DFT results

C12H36Cl12O6S6Tc3 (P-1); LDA; calculated band gap 0.8 eV
MgCd<sub>3</sub>Zn<sub>2</sub>O<sub>6</sub> (Cm); TPSSh; calculated band gap 1.2 eV
Mn2CoGe (P4/mmm), +1.5% biaxial strain in the (001) plane; HSE12 (remark: doubtful: it relaxed to a cell whose proportions differ from the given one's by over 8%); calculated band gap 0.0 eV
Au2CO3 (P21/m); LDA; calculated band gap 0.4 eV
Sn<sub>5</sub>STe<sub>4</sub> (R-3m); PBEsol; calculated band gap 0.0 eV
In<sub>2</sub>Ga<sub>2</sub>BAs<sub>5</sub> (R3m), (0001) plane strained biaxially by -3%; PBEsol; calculated band gap 0.0 eV
sulfuric anhydride (P2<sub>1</sub>/c); HSE06+D3(BJ); calculated band gap 7.5 eV
MoBiF6 (R-3); HSE06; calculated band gap 3.5 eV